First-principles data

rev-vdW-DF2 predicts that the reaction CH3CHCH2* → CH3CCH2* + H* on Hf/N-terminated HfN(100) has a C-H bond length in the transition state (breaking bond) of 1.75 Å, an absolute value of the transition-state imaginary frequency, frozen slab of 611 cm^-1, a net Bader charge on the adsorbate in the activated complex of -1.07 e and a zero-point energy contribution to the forward activation barrier of -0.13 eV.
r2SCAN gives diffusion of the pair of substitutional Ge and a vacancy on Al sites along the Σ3 (112)[1-10] symmetric tilt grain boundary in L12 Al3Sc (remark: not checked against measurements) a segregation energy relative to the same defect in bulk Al$_3$Sc (negative = favourable) of -0.90 eV.
LAK on r2SCAN geometries gives a Zn atom (bonded to 4 O; 3.94 Å from the defect) at an O vacancy with one H 2.3 Å away (charge -1; as H on metal; the missing O was bonded to 2 In and 2 Zn; the metals nearest to the vacant site are Zn at 1.6 Å, In at 1.8 Å, Zn at 1.9 Å, In at 2.3 Å and Ga at 3.4 Å) in amorphous InGaZnO4 (cooled at 270 K/ps) (remark: such values missed their lab check; a learned potential made the glass; it may ionize in a larger cell; metals trap two of the electrons, and in HSE06 such forms are almost never as stable as charge +1; the sign means little, as η is near 1) a zinc-67 quadrupolar coupling C_Q of -9.6 MHz.
RPBE//r2SCAN+rVV10 gives the reaction O-H* + SiI4 → O-SiI3* + HI (first ligand exchange) on hydroxylated m-HfO$_2$($\bar{1}$11) slab carrying 2.3 terminal OH and 2.3 bridging OH groups per square nanometre (1.31 nm² supercell) (remark: not checked against measurements; includes a rearrangement of the surface; the reference surface relaxed to a lower form; the surface rearranged as it relaxed) an E(pre-reaction complex) − E(surface) − E(gas-phase reactant) of 0.43 eV.
r2SCAN predicts that the C-Cl pair (interstitial C and Cl on Mo's site) in Mo (Im-3m) (108-site supercell) has a pair separation r(C–Cl) for the most stable structure identified of 2.39 Å.
HSE06 gives a substitutional Be atom (BeC) in cubic diamond (C) (charge 0, spin 1, about Cs symmetry, nucleus: C with 3 C at 1.50 to 1.52 Å and 1 Be at 1.61 Å, 2.74 Å from the atom with the most spin) an isotropic ¹³C hyperfine coupling constant of 5.89 MHz, a ¹³C anisotropic hyperfine parameter b (A∥ = a + 2b) of 4.31 MHz, a net unpaired spin inside the atomic Voronoi polyhedron of 0.068 electrons, a site-projected net spin of s character (PAW sphere) of 0.003 electrons and a net p-electron spin within the atom's projector augmented-wave sphere of 0.046 electrons.
LDA gives rock-salt GaN co-doped with 16.7 at.% Mg and 16.7 at.% Sn (cation basis) (zero pressure, one Ga$_{32}$Mg$_8$Sn$_8$N$_{48}$ SQS) (remark: not checked against measurements) an a-axis length of 4.275 Å.
HSE06 gives the Mg–C complex (MgZr–CO) in monoclinic ZrO$_2$ (charge -1, spin 1/2, on the O site with 3 Zr at a mean 2.09 Å, about C1 symmetry, nucleus: Mg with 6 O at 2.03 to 2.43 Å and 1 C at 2.50 Å, part of the defect, 2.5 Å from the atom with the most spin) (remark: this charge is never the stable one) a ²⁵Mg nuclear quadrupole coupling constant of -4.91 MHz, an EFG asymmetry (V$_{xx}$ − V$_{yy}$)/V$_{zz}$ of 0.81 and a net unpaired spin inside the atomic Voronoi polyhedron of 0.003 electrons.
r2SCAN gives a Zn atom (bonded to 4 O at 1.95 to 2.02 Å) in amorphous In-Ga-Zn-O (In:Ga:Zn = 1:1:4) (sample 5, generated by quenching, no defect introduced) (remark: such values missed their lab check; a learned potential made the glass) a zinc-67 quadrupolar coupling C_Q of -8.6 MHz and an electric-field-gradient (EFG) asymmetry η of 0.83.
r2SCAN+rVV10 gives the reaction Si-O + HBr → Si-Br + H-O of one molecule with one Si-O bond in non-crystalline MgSiO$_3$ (one reaction site chosen for a low transition state: 1.64 Å bond, attacked Si 4-fold coordinated by O, leaving O linked to 1 Si and 2 Mg, making angles of 116° and 134° with the bond) (remark: barely checked against measurements; a learned potential made the glass; other bonds change too; probably about 0.2 eV too low, to judge by coupled cluster on molecules; the search is unsure in glasses with a metal; the highest of 2 saddles; includes the molecule's move from another atom, where it may react more easily; next to no barrier is left with zero-point energy; a higher saddle may lie on the way) a transition-state energy above the molecule's lowest state beside the bond of 0.04 eV.
r2SCAN ΔSCF gives an In atom (with a share of the trapped electrons; neighbours O at 2.15, 2.26, 2.28 and 2.31 Å; nearest metal Zn at 2.63 Å; 3.48 Å from the defect) at interstitial H (charge -1; as a hydroxyl; nearest metals Zn at 2.5 Å, Zn at 2.5 Å, In at 2.6 Å, In at 2.9 Å and In at 3.1 Å) in amorphous In-Zn mixed oxide with a molar In-to-Zn ratio of 1:1 (remark: not checked against measurements; a learned potential made the glass; it may ionize in a larger cell; metals trap two of the electrons, and in HSE06 such forms are almost never as stable as charge +1; includes a lasting rearrangement of the glass; without the cell's charged background, about 0.2 eV higher per unit of positive charge) an In 3d binding energy relative to the average for indium in the defect-free film of -0.26 eV.
ωB97X-D3(BJ) predicts that the reactant adduct in the vapor-phase protolysis step Al(CH$_3$O)$_2$Cl + CH$_3$OH → Al(CH$_3$O)$_3$ + HCl (in the singlet electronic state) has a S$_{rel}$ (298 K, 1 bar, separated reactants as zero) of -151.3 J/(mol K) and a Σq_Hirshfeld (atoms of reactant 1) of -0.33 e.
r2SCAN on HSE06 geometries gives a substitutional Cu atom (CuGe) in Ge (at the measured lattice, charge -1, spin 1, about C3v symmetry, nucleus: Ge with 4 Ge at 2.45 to 2.46 Å, 6.15 Å from the atom with the most spin, mean of 6 alike) (remark: the ground state is unsure; probably depends on the cell's size; sensitive to the k-mesh; the isotropic part lacks core polarization) a ⁷³Ge isotropic HF parameter a of -3.25 MHz and a uniaxial part (A∥ − A$_{iso}$)/2 of the Ge-73 hyperfine tensor of -1.02 MHz.
optB86b-vdW on r2SCAN geometries predicts that Sc on Ta's site in TaSi2 (P6222) (rich limits set by the pure elements or spontaneous vacancies, ignoring other compounds) (remark: not checked against measurements) has a solution energy of Sc under Ta-rich conditions, relative to bulk Sc of -0.03 eV and a solution energy of Sc under Si-rich conditions, relative to bulk Sc of -1.39 eV.
r2SCAN+rVV10 gives an O atom (bonded to Ru, and to P of the surface; one of 2 alike) of intact adsorbed RuO4 on bare InP(110) (coverage 0.68 per nm²) (remark: partly dissociated, with a bond stretched by over 18%; at best metastable, as a reacted form is lower) an oxygen–ruthenium bond length of 2.10 Å, an O–P bond length to the surface of 1.58 Å and a z − z(top heavy atom of the adsorbate-free surface) of 1.1 Å.
RPBE on r2SCAN geometries predicts that V migration by the vacancy mechanism in Nb4N3 (I4/mmm) (on Nb's site, paired with a vacancy of Nb) has a V magnetic moment in the lowest-energy configuration of 1.04 μ_B.
HSE06-D3(BJ) predicts that the band of the bend of OH bonded to Hf and Si (the higher in wavenumber of 2 such; one mode per cell) at the reacting site before the step (O)2HfCl2* + H2O → (O)2HfCl(OH)* + HCl (earlier: HfCl4 binds at O-H and loses Cl as HCl, then the grafted group loses Cl as HCl to another O-H) on a-SiO$_2$ (4.1 OH/nm²) (cell area 1.5 nm²) (remark: not checked against measurements; one small patch, and a learned potential made the glass) has an IR band intensity per simulation cell (electric field along the surface normal) of 63 km/mol.
r2SCAN+rVV10 gives the etch step (*N)SiF3 + CH3F(g) → *N(CH3) + SiF4(g) (CH3F breaking the last Si-N back bond; once the site has reacted with 2 HF) on β-Si$_3$N$_4$(0001) slab covered with 6.0 F/nm² and 6.0 NH/nm² (1.50 nm² surface cell) (remark: one edge is a state of the slab's back) an E$_{LUMO}$ of the reacted slab (E$_{vac}$ = 0, any gas product removed) of -1.38 eV.
r2SCAN predicts that an In atom (neighbours O at 2.03, 2.04, 2.05 and 2.10 Å; nearest metal Ga at 3.14 Å; 2.17 Å from the defect) at an O vacancy (charge +2; the missing O was bonded to 3 In; nearest metals In at 2.2 Å, In at 2.3 Å, In at 2.4 Å, Ga at 3.6 Å and Ga at 3.8 Å) in amorphous In-Ga oxide (In:Ga = 3:1) (remark: such values missed their lab check, which had only other elements; a learned potential made the glass; includes a lasting rearrangement of the glass) has a ¹¹⁵In quadrupolar coupling constant C_Q of 180 MHz and an electric-field-gradient (EFG) asymmetry η of 0.81.
HSE06 gives Ca on Al's site next to Ga on Al's site in wurtzite AlN (P63mc) (charge 0, spin 1/2, about C1 symmetry, nucleus: N with 4 Al at 1.86 to 1.91 Å, 2.79 Å from the atom with the most spin) a principal component of A(¹⁴N) with the smallest absolute value of 0.60 MHz, a ¹⁴N A-tensor eigenvalue of intermediate magnitude of 0.61 MHz, a largest-magnitude principal value of the ¹⁴N hyperfine tensor of 10.0 MHz and a part of the ¹⁴N hyperfine constant a$_{iso}$ due to core-electron spin polarization of -2.97 MHz.
rev-vdW-DF2 predicts that H$_2$O on the methylcyclopentadienyl-modified Rh(211) slab (initial MeCp surface density 1.7 per nm²) (surface cell area 1.78 nm²) (remark: this method missed its lab check on clean surfaces; the layer rearranges into a lower form than its reference; the clean surface's cell may differ in width) has an E$_{ads}$ − E$_{ads}$(clean surface), positive if weaker of 0.12 eV.
CCSD(T)//ωB97X-D3(BJ) predicts that Fe(CO)$_2$(NO)(g) dissociating to Fe(CO)$_2$(g) and NO(g) (remark: not checked against measurements; some of this molecule's thresholds have a large triples correction; spin-contaminated) has a bond cleavage energy at 0 K of 2.03 eV.
RPBE gives Ge solute at the Σ13 (320)/[001] symmetrical tilt grain boundary of fcc Cu (one impurity atom per 0.69 nm²) (remark: only its sign in r2SCAN was checked against measurements) a Rice-Wang ΔW$_{sep}$ per solute, most favorable free-surface site on either side of the fracture (< 0 embrittling) of -0.54 eV.
DD-PBE0 on r2SCAN geometries gives an interstitial Ge atom in sp²-bonded a-BN (q = +1 e, Fermi level in mid-gap, arithmetic mean over the global-minimum sites of the cells) (remark: not checked against measurements; the glass is a bond-switching model; the guest binds to a flaw of the glass in some cells; the glass settled further in some cells) a solution energy relative to a free Ge atom of -3.14 eV.
r2SCAN predicts that wurtzite ZnO with Li on 4.17% of the cation sites and compensating vacancies on 2.08% of the O sites (stress-free, one quasi-random Zn46Li2O47 cell) (remark: not checked against measurements) has an a-axis length of 3.241 Å and a cell length c of 5.210 Å.
HISS predicts that interstitial In near the interface of amorphous HfO2 on amorphous InGaZn4O7 (0.4 Å into the amorphous HfO2 from interface 1, bonded to 4 O at charge +3, bonded to 3 O at charge +1) (remark: one site in one model; a metastable level in HSE06; includes a wider rearrangement of the stack; the defect moves or rebonds away from this site; not converged with the cell's size; the same calculation in HSE06 missed its lab check) has a (+2/+1) charge transition level above the a-InGaZn$_4$O$_7$ VBM of 3.11 eV.
binary-encounter-Bethe (BEB) theory on G0W0 levels//ωB97X-D3(BJ) gives gaseous PtI (name: platinum monoiodide) (remark: not checked against measurements) a peak electron-impact total ionization cross section (TICS) of 13.3 Å² and an electron energy at the ionization cross section maximum of 60 eV.
PBEsol predicts that Mo diffusion along the coincidence interface of Ru(0001) with β-Si3N4(0001) (coincidence-site match of 25:3 surface cells, θ = 30°, Si$_3$N$_4$ strain 2.6%, 2.6%) (remark: the same calculation in r2SCAN missed its lab check; an idealized interface) has an Arrhenius activation energy for diffusion along [2$\bar{1}$$\bar{1}$0], including any point-defect formation term of 3.94 eV, an Arrhenius activation energy for diffusion along [01$\bar{1}$0], including any point-defect formation term of 3.94 eV, an activation energy in the easiest direction minus the bulk value of -1.62 eV and an effective boundary activation energy with segregation, Q$_{gb}$ + E$_{seg}$, minus the bulk activation energy (lowest-Q direction) of -2.12 eV.
PBEsol predicts that a single Al adatom on V(110) (remark: the same calculation in r2SCAN+rVV10 missed its lab check on barriers) has an adatom migration barrier for hopping in the most favourable direction of 0.066 eV.
HSE06 on r2SCAN geometries predicts that an H atom (of a hydroxyl; nearest O at 0.969 and 2.23 Å; its O has Ga at 1.88 Å (which has 5 O), Zn at 2.01 Å (3 O)) at interstitial H (charge -1; as a hydroxyl; nearest metals Ga at 2.4 Å, Zn at 2.5 Å, Zn at 3.1 Å, Ga at 3.1 Å and Zn at 3.2 Å) in amorphous Ga-Zn mixed oxide with a molar Ga-to-Zn ratio of 2:1 (remark: such values missed their lab check, which had only other elements; a learned potential made the glass; it may ionize in a larger cell; metals trap two of the electrons) has a C_Q (e²qQ/h) of ²H of 0.289 MHz and an electric-field-gradient (EFG) asymmetry η of 0.06.
LAK on r2SCAN geometries predicts that a Zn atom (bonded to 4 O; 3.97 Å from the defect) at interstitial H (charge +1; as a hydroxyl; nearest metals Ga at 2.5 Å, Zn at 2.6 Å, Ga at 2.7 Å, In at 2.7 Å and In at 2.8 Å) in amorphous In-Ga-Zn-O (In:Ga:Zn = 1:1:2) (remark: such values missed their lab check; a learned potential made the glass; includes a lasting rearrangement of the glass) has a zinc-67 quadrupolar coupling C_Q of 20.1 MHz.
PBEsol on HSE06 geometries gives the H–Mg complex ($\mathrm{H_{i}}$–$\mathrm{Mg_{Al}}$) in theta-Al$_2$O$_3$ (charge +1, spin 1/2, on the Al site with 6 O at a mean 1.93 Å, about C1 symmetry, nucleus: O with 3 Al at 1.77 to 1.87 Å, 2.63 Å from the atom with the most spin) (remark: HSE06, which gave the structure, may spread the hole too far) an isotropic ¹⁷O hyperfine constant A$_{iso}$ of -6.83 MHz, an A$_{dip}$(¹⁷O) (A∥ = A$_{iso}$ + 2A_dip) of -12.1 MHz, a nuclear quadrupole coupling constant of ¹⁷O of 2.87 MHz and a net unpaired spin inside the atomic Voronoi polyhedron of 0.075 electrons.